DFT results

free pair of neutral phosphorus and nickel atoms, lowest state found, a positive value means Ni is the positive end of the dipole by scalar-relativistic r2SCAN -> μ(R = 1.1 Å) 0.41 D, μ(R = 1.2 Å) 0.87 D, μ(R = 1.3 Å) 1.22 D, μ(R = 1.4 Å) 1.06 D, μ(R = 1.5 Å) 1.36 D, μ(R = 1.6 Å) 1.62 D
gaseous Rh(Me-amd)3, Me-amd: N,N'-dimethylacetamidinato by PBE0-D3(BJ) -> permanent dipole moment 0.24 D, energy of the highest occupied molecular orbital -4.59 eV, calculated H-L gap 4.32 eV, ZPE 1033.8 kJ/mol, molar entropy under standard conditions of pressure, 298 K 742 J/(mol K), harmonic frequency of the strongest IR band 1637 1/cm
gaseous Mo(CO)5(thf), thf: tetrahydrofuran by PBE0-D3(BJ) -> permanent dipole moment 7.26 D, energy of the highest occupied molecular orbital -6.13 eV, calculated H-L gap 4.28 eV, ZPE 421.4 kJ/mol, molar entropy under standard conditions of pressure, 298 K 577 J/(mol K), harmonic frequency of the strongest IR band 2053 1/cm
gaseous Mo(OSi(OSiH3)3)Cl4 by ωB97X-D3(BJ) -> permanent dipole moment 3.29 D
gaseous ZrMe4 by PBE0-D3(BJ) -> permanent dipole moment 0.00 D, energy of the highest occupied molecular orbital -7.39 eV, calculated H-L gap 6.67 eV, ZPE 353.5 kJ/mol, molar entropy under standard conditions of pressure, 298 K 427 J/(mol K), harmonic frequency of the strongest IR band 543 1/cm
gaseous SiPh(OMe), name: methoxo(phenyl)silicon by ωB97M-V without VV10//ωB97X-D3(BJ) -> total dipole moment 0.72 D
gaseous In(NiPr2)3 by PBE0-D3(BJ) -> permanent dipole moment 0.32 D, energy of the highest occupied molecular orbital -5.42 eV, calculated H-L gap 5.18 eV, ZPE 1529.2 kJ/mol, molar entropy under standard conditions of pressure, 298 K 797 J/(mol K), harmonic frequency of the strongest IR band 3117 1/cm
gaseous WO2(OH)2, name: dihydroxodioxotungsten by ωB97M-V without VV10//ωB97X-D3(BJ) -> total dipole moment 2.96 D